Computed values

We ran RPBE at r2SCAN's lattice on hafnium at the silicon position paired with carbon at the silicon position in β-trisilicon tetranitride in P63/m (charge -2, C1 symmetry, local vibrational mode: the highest of 2, mainly a stretch of N-C) and found that its harmonic frequency is 1466 cm-1.

When As on Si's site next to P on Si's site in alpha-quartz SiO2 in P3221 (charge +1, spin 1/2, about C1 symmetry, nucleus: O with 1 Si at 1.65 Å and 1 As at 1.72 Å, 1.72 Å from the atom with the most spin) is calculated with DD-PBE0 on HSE06 geometries (remark: this charge is never the stable one), the Fermi contact hyperfine coupling a_iso of ¹⁷O is -47.6 MHz, the b(¹⁷O) in A∥ = a + 2b is -8.88 MHz, the ¹⁷O CQ is -8.50 MHz and the atomic spin population (Voronoi partitioning) is 0.045 electrons.

When an In atom (bonded to 6 O at 2.03 to 2.36 Å) in amorphous indium gallium oxide with an atomic In:Ga ratio of 3:1 (pristine structure from quench run 3) is calculated with HSE06 on r2SCAN geometries (remark: such values missed their lab check, which had only other elements; a learned potential made the glass), the indium-115 quadrupolar coupling C_Q is -387 MHz.

When an O atom (bonded to 3 In and 1 Ga; 3.22 Å from the defect) at interstitial H (charge -1; as a hydroxyl; nearest metals Ga at 2.5 Å, Zn at 2.7 Å, In at 2.7 Å, Zn at 3.1 Å and In at 3.2 Å) in amorphous In-Ga-Zn-O (In:Ga:Zn = 4:1:1) is calculated with r2SCAN (remark: such values missed their lab check; a learned potential made the glass; it may ionize in a larger cell; metals trap two of the electrons, and in HSE06 such forms are almost never as stable as charge +1), the C_Q(¹⁷O) is -2.60 MHz and the asymmetry parameter η of the electric field gradient tensor is 0.64.

We ran ωB97M-V//ωB97X-D3(BJ) on gaseous GeMe3(NSi2H6) (name: (disilylamino)trimethylgermane) and found that its nitrogen 2p content of the orbital vacated by vertical electron removal is 62 %, its hydrogen 1s content of the orbital vacated by vertical electron removal is 21 %, its carbon 2p content of the orbital vacated by vertical electron removal is 12 % and its root-mean-square radius of the orbital emptied on vertical ionisation is 2.0 Å.

When the reaction Sn* + F* + HCl(g) → SnCl* + HF(g) at a top Sn atom (originally bonded to 6 F) on SnF4(001) (1.65 nm² cell) is calculated with RPBE//r2SCAN+rVV10 (remark: not checked against measurements), the ΔE_uptake of the ligand is -0.20 eV.

When Si2Cl6 adsorbed at the (011) face of PtSi with Si termination (axis convention b < a < c) is calculated with rev-vdW-DF2, the intra-adsorbate Cl–Si bond length is 2.05 Å and the internal Si-Si bond length of the adsorbate is 2.35 Å.

When a surface O atom (bonded to Ga and Zn, and to Ga of the adsorbate; 0.6 Å below the adsorbate-free surface's top heavy atom) beside reacted GaMe3 (split into C2H6Ga (on O) and CH3 (on Ga)) on am-InGaZnO4 with a surface OH concentration of 6.9 per nm² (0.86 nm⁻² coverage) is calculated with r2SCAN ΔSCF on r2SCAN+rVV10 geometries (remark: its lab check passed, but had no case like this; one small patch, and a learned potential made the glass; the surface is metastable, as it has a lower form; other products may be lower), the O 1s BE (vs. E_vac of the adsorbate-free surface, one-point calibration to experiment) is 535.15 eV, the EB(O 1s) − EB(substrate O 1s) is 0.61 eV, the initial-state contribution to the O 1s core-level shift relative to the substrate peak is 0.10 eV and the O 1s final-state shift vs. the substrate line is 0.51 eV.

When TaH2 (tantalum dihydride) in Fm-3m (at the r2SCAN equilibrium geometry) is calculated with LAK + Boltzmann transport with a constant mean free path (remark: not checked against measurements), the transverse orbital magnetoresistance ratio averaged over three axes for field times mean free path of 100 T nm is 0.44 %, the transverse orbital magnetoresistance ratio averaged over three axes for field times mean free path of 1000 T nm is 17 %, the longitudinal Lorentz-force magnetoresistance Δρ/ρ0 (three-axis mean, B × mean free path = 100 T nm) is 0.10 % and the longitudinal Lorentz-force magnetoresistance Δρ/ρ0 (three-axis mean, B × mean free path = 1000 T nm) is 4.2 %.

We ran LDA on monoclinic Y:ZrO2 (space group P21/c) with 6.25% Y on the cation sublattice, 1.56% compensating vacancies on the O sublattice and sequential dopant filling of adjacent cation layers perpendicular to the polar phase's c axis (relaxed lattice, Zr30Y2O63 simulation cell) and found that its min(apc, bpc, cpc) is 5.116 Å, its intermediate pseudocubic lattice parameter is 5.186 Å and its length of the longest pseudocubic cell edge is 5.265 Å.

We ran LAK on r2SCAN geometries on a Zn atom (bonded to 4 O; 3.52 Å from the defect) at an O vacancy holding one H (charge +1; as H on metal; the missing O was bonded to 3 Ga; nearest metals Ga at 1.7 Å, Ga at 1.9 Å, Ga at 2.0 Å, Zn at 3.5 Å and Zn at 3.5 Å) in amorphous In-Ga-Zn-O (In:Ga:Zn = 1:3:2) (remark: such values missed their lab check; a learned potential made the glass; the sign means little, as η is near 1) and found that its QCC C_Q for Zn-67 is -6.6 MHz.

When an ordered monolayer of the thiol C8H18S (R-SH → RS* + H*, R = octyl, H* on a surface anion) on adsorbate-free AlN(10-10) (molecules packed at 2.59 per nm², 2 to a cell) is calculated with rev-vdW-DF2 (remark: this kind of calculation missed its lab check; such changes were mostly too negative), the ΔWF upon coating (vacuum-level offset, band bending not included) is -0.72 eV.

We ran transition-state theory on r2SCAN+rVV10 on the reaction O-H* + Hf(NMe2)4 → O-Hf(NMe2)3* + HNMe2 (Hf(NMe2)4 = tetrakis(dimethylamido)hafnium) at a full inhibitor layer of (diethylamino)trimethylsilane (bound by SiMe3(NEt2) + H* → SiC3H9* + C4H11N; 2.5 per nm²), less one molecule per cell, on amorphous HfO2 film surface with an areal OH density of 6.7/nm² (1.19 nm² supercell, gas pressure 10 Pa) (remark: not checked against measurements; from a constrained structure, not a true saddle; one patch of a glass that a learned potential made; the top may be a constrained point on the way into the layer; with estimated vibrations) and found that its Arrhenius activation energy of the reaction from the adsorbed state at 250 °C is 0.21 eV, its log10(ν / s⁻¹) of the reaction out of the adsorbed state at 250 °C is 12.1, its log10 of the rate constant from the adsorbed state in s⁻¹ at 250 °C is 10.0, its log kb (base 10, backward reaction, s⁻¹) at 250 °C is 11.3 and its log10 of the reaction probability per surface collision at 250 °C is -0.4.

When a (111)-oriented SrTiO3/CaTiO3 perovskite superlattice (alternating layers 3 and 1 cation planes thick, no external stress, P1 structure, pseudocubic setting with a ≤ b ≤ c) is calculated with PBEsol on r2SCAN+rVV10 geometries (remark: not checked against measurements), the a-axis Born effective charge averaged over the Sr atoms is 2.53 e, the average Born dynamical charge of Sr along b is 2.53 e, the mean cc component of the Born effective charge tensor of Sr is 2.53 e, the a-axis Born effective charge averaged over the Ca atoms is 2.53 e, the average Born dynamical charge of Ca along b is 2.53 e and the mean cc component of the Born effective charge tensor of Ca is 2.53 e.

We ran RPBE on zinc at the titanium position in TiSi2 (titanium disilicide) in Fddd (axes labelled so that c > b > a) (remark: not checked against measurements) and found that its ΔEf relative to the most stable Zn site (Ti-rich limit set by E_f = 0 for a native defect) is 3.10 eV, its ΔEf relative to the most stable Zn site (Si-rich limit set by E_f = 0 for a native defect) is 0.00 eV and its relative formation energy of Zn (most stable site = 0) at chemical potentials midway between the two limits is 0.58 eV.

When the gas-phase DI channel e⁻ + HfF(NH2) → 2e⁻ + Hf(NH2)⁺ + F is calculated with CCSD(T)//ωB97X-D3(BJ) (remark: not checked against measurements; the spin-orbit correction may lower a closed shell slightly too much), the thermodynamic threshold energy at 0 K is 13.24 eV.